First-principles data

- a free-standing (100) film of 6 cation layers cut from non-polar orthorhombic (Pbcn) HfO2, indexed on a 4.9 × 5.7 × 5.2 Å cell, at -3% biaxial strain, bare: r2SCAN+rVV10 (remark: not checked against measurements) E$_{bulk}$(parent crystal, same strain) − E$_{bulk}$(monoclinic P21/c, unstrained) 154.1 meV per cation
- freestanding (100)-oriented tetragonal Hf$_{0.5}$Zr$_{0.5}$O$_{2}$ (P42/nmc) thin film with a thickness of 8 cation layers, orientation given for a 3.6 Å × 3.6 Å × 5.2 Å cell, alternating hafnium and zirconium planes, biaxial strain ε = -1.5%, bare surfaces: LDA on r2SCAN+rVV10 geometries (remark: not checked against measurements) E$_{bulk}$(parent crystal, same strain) − E$_{bulk}$(monoclinic P21/c, unstrained) 75.4 meV per cation